wurtzite Zn0.67Mg0.33O with Y on 4.17% of the cation sites and compensating vacancies on 2.08% of the cation sites, stress-free, one quasi-random Zn29Mg16Y2O48 cell, single domain
functional: r²SCAN+rVV10
remark: not checked against measurements
piezoelectric coefficient e33: 1.69 C/m²
piezoelectric coefficient e31: -0.57 C/m²
piezoelectric coefficient e15: -0.41 C/m²
e31,f: -1.63 C/m²

bare Mo(110), reaction Ru(EtCp)(dmpd) → C14H19Ru* + H* (by C-H scission; Ru(EtCp)(dmpd) = (2,4-dimethylpentadienyl)(ethylcyclopentadienyl)ruthenium), 1.12 nm² cell
functional: rev-vdW-DF2//r²SCAN+rVV10
remark: not checked against measurements
reaction energy with the products still adsorbed, referenced to the separated reactants: -3.95 eV